We ran ωB97M-V//ωB97X-D3(BJ) on the reactant complex of the gas-phase ligand exchange MoO2(acac)2 + Zn(C2H5)2 → MoO2(C2H5)(acac) + Zn(C2H5)(acac) (singlet; acac: acetylacetonate) (remark: not checked against measurements) and found that its ΔH(298 K) relative to separated reactants is -56.7 kJ/mol. When the pre-reaction complex of the gas-phase protolysis BBr₂OCH₃ + CH₃OH → BBr(OCH₃)₂ + HBr (spin multiplicity 1) is calculated with PW6B95-D3(BJ)//ωB97X-D3(BJ) (remark: not checked against measurements), the ΔH(298 K) relative to separated reactants is -25.5 kJ/mol. When the reactant complex of the gas-phase oxidative addition Ru(CH2CHCH2)2 + HCl → RuH(CH2CHCH2)2Cl (singlet) is calculated with r2SCAN-D4//ωB97X-D3(BJ) (remark: not checked against measurements), the ΔH(298 K) relative to separated reactants is -42.5 kJ/mol. When the pre-reactive complex for gas-phase ligand exchange between TaH₃Cl₂ and SiH₄ to form TaH₄Cl and SiH₃Cl (spin multiplicity 1) is calculated with ωB97M-V//ωB97X-D3(BJ) (remark: not checked against measurements), the ΔH(298 K) relative to separated reactants is -8.9 kJ/mol. We ran PW6B95-D3(BJ)//ωB97X-D3(BJ) on the product complex of the gas-phase protolysis Hf(N(CH3)2)3Cp + N2H4 → Hf(N(CH3)2)2(NH2NH)Cp + HN(CH3)2 (spin multiplicity 1) (remark: not checked against measurements) and found that its ΔH(298 K) relative to separated reactants is -60.4 kJ/mol. We ran r2SCAN-D4//ωB97X-D3(BJ) on the encounter complex of RhCl₃ and SiHCl₃ en route to the oxidative-addition product RhH(SiCl₃)Cl₃ in the gas phase (spin multiplicity 1) (remark: not checked against measurements; a ground state's spin is unsure) and found that its ΔH(298 K) relative to separated reactants is -55.1 kJ/mol. We ran PBE0-D3(BJ)//ωB97X-D3(BJ) on the pre-reactive complex for gas-phase ligand exchange between Ta(CH₃O)₅ and Zn(C₂H₅)₂ to form Ta(C₂H₅)(CH₃O)₄ and Zn(C₂H₅)(CH₃O) (spin multiplicity 1) (remark: not checked against measurements) and found that its ΔH(298 K) relative to separated reactants is -43.9 kJ/mol. When the reactant complex of the gas-phase ligand exchange AlH(CH3)2 + Si(CH3)3(N(CH3)2) → Al(N(CH3)2)(CH3)2 + SiH(CH3)3 (spin multiplicity 1) is calculated with ωB97M-V//ωB97X-D3(BJ) (remark: not checked against measurements), the ΔH(298 K) relative to separated reactants is -110.9 kJ/mol. We ran PBE0-D3(BJ)//ωB97X-D3(BJ) on the pre-reaction complex of the gas-phase protolysis Sn(CH₃O)₃(CH₃) + CH₃OH → Sn(CH₃O)₄ + CH₄ (spin multiplicity 1) (remark: not checked against measurements) and found that its ΔH(298 K) relative to separated reactants is -38.3 kJ/mol. When the complex of Al(C₂H₅)₂Cl with Zn(C₂H₅)Cl formed when Al(C₂H₅)Cl₂ and Zn(C₂H₅)₂ exchange ligands in the gas phase (spin multiplicity 1) is calculated with ωB97M-V//ωB97X-D3(BJ) (remark: not checked against measurements), the ΔH(298 K) relative to separated reactants is -116.9 kJ/mol. We ran PBE0-D3(BJ)//ωB97X-D3(BJ) on the pre-reactive complex for gas-phase ligand exchange between SiF₂(CH₃)₂ and Al(CH₃)₃ to form SiF(CH₃)₃ and Al(CH₃)₂F (spin multiplicity 1) (remark: not checked against measurements) and found that its ΔH(298 K) relative to separated reactants is -38.9 kJ/mol. We ran PBE0-D3(BJ)//ωB97X-D3(BJ) on an intermediate of the gas-phase ligand exchange Ir(EtCp)(cod) + AlCl3 → Ir(cod)Cl + Al(EtCp)Cl2 (singlet, with both the old and the new bonds; cod: 1,5-cyclooctadiene) (remark: not checked against measurements) and found that its ΔH(298 K) relative to separated reactants is -34.2 kJ/mol. When the pre-reactive complex for gas-phase ligand exchange between Ta(CH₃)F₄ and Al(CH₃)₃ to form Ta(CH₃)₂F₃ and Al(CH₃)₂F (spin multiplicity 1) is calculated with PBE0-D3(BJ)//ωB97X-D3(BJ) (remark: not checked against measurements), the ΔH(298 K) relative to separated reactants is -40.1 kJ/mol. We ran ωB97M-V//ωB97X-D3(BJ) on a reaction intermediate of RhCl₃ + Ga(CH₃)₃ → Rh(CH₃)Cl₂ + Ga(CH₃)₂Cl (ligand exchange, gas phase) (singlet spin state, old bonds retained alongside the new) (remark: not checked against measurements; a ground state's spin is unsure) and found that its ΔH(298 K) relative to separated reactants is -133.7 kJ/mol. When an intermediate of the gas-phase oxidative addition MoI4 + N2H4 → Mo(NH2)2I4 (triplet, with both the old and the new bonds) is calculated with PW6B95-D3(BJ)//ωB97X-D3(BJ) (remark: not checked against measurements), the ΔH(298 K) relative to separated reactants is -101.3 kJ/mol. When the product complex of the gas-phase ligand exchange Ir(hfac)(CO)2 + Al(CH3)3 → Ir(CH3)(CO)2 + Al(hfac)(CH3)2 (singlet; hfac: hexafluoroacetylacetonate) is calculated with PW6B95-D3(BJ)//ωB97X-D3(BJ) (remark: not checked against measurements), the ΔH(298 K) relative to separated reactants is -186.4 kJ/mol.